DFT results

We ran HSE06 + spin-orbit coupling on electrons in B1 Be2 F2 O3 Rb1 (#167) and found that its maximum power factor divided by relaxation time at 600 K with a Seebeck coefficient magnitude of at least 100 μV/K is 9.5 ×10¹⁰ W/(m K² s).